Simulation summary

[optB88-vdW//rev-vdW-DF2] Al(C2H5)2* + IrCl(CO)3* → Al(C2H5)2Cl* + Ir(CO)3* step on the (110) surface of IrAl with mixed Al/Ir termination (remark: this method puts whole depositions too far uphill): reaction energy with each species adsorbed separately = -0.90 eV
[PBE0-D3(BJ)/SMD//B3LYP-D4 with 12 explicit outer waters] H⁺ release from [Hg(H2O)6]²⁺ yielding [Hg(OH)(H2O)3]⁺ + 2 H2O in water (remark: the same calculation in ωB97M-V/SMD missed its lab check; the method's mean absolute error on like measurements is 2.2 log units): acidity constant pK_a at 25 °C = -0.6
[BEEF-vdW on rescaled rev-vdW-DF2 geometries] inward N diffusion at W(110), 1.8 N atoms/nm², from its most stable site up to 2.15 Å deep to that 2.15 to 4.3 Å deep: overall ΔE‡ (no ZPE correction) = 1.67 eV
[RPBE//rev-vdW-DF2] reaction Al(hfac)(CH3)2* → Al(hfac)(CH3)* + CH3* on Cu(111), hfac: hexafluoroacetylacetonate: energy of the activated complex relative to the reactant in the gas phase = 2.27 eV